Simulation summary

VMo$_{2}$C$_{2}$ in R$\bar{3}$m was studied in LDA, where its D(E) averaged from about 0.2 eV below to about 0.2 eV above E$_{F}$ equals 0.547 states/eV per atom.

Within TM, a neutral vacancy on the Ge sublattice (4-fold site) in Sr$_{2}$Ir$_{4}$AlGe$_{3}$ in P$\bar{4}$m2 (30 atoms per supercell, pure elements as reference) (remark: doubtful: it includes the strain energy of another functional's geometry) is found to have a formation energy of 3.14 eV.

Within r2SCAN, a (100)-oriented surface of LaAu$_{2}$ZnGa in I$\bar{4}$m2 (8.6 Å thick film) is found to have a surface formation energy of 1.10 J/m2.

Within r2SCAN, RhAgTe$_{4}$ in P2/m is found to have a closest atom–atom distance of 2.657 Å.